adsorbate-free buckled-dimer Ge(100)-p(2×2) surface, one impact of a neutral 25 eV Ar atom, normal incidence, impact parameter 0.78 Å to Ge (3.0 Å below the top) and 1.28 Å to another Ge (4.4 Å below the top), slab at 0 K by r2SCAN molecular dynamics (remark: one trajectory, not a mean) -> kinetic energy of the atoms that stay (at the run's end, after 552 fs) 3.15 eV, gain in potential energy (at the run's end, after 552 fs) 8.83 eV, energy carried off by the damping that stands for the surrounding solid (at the run's end, after 552 fs) 6.66 eV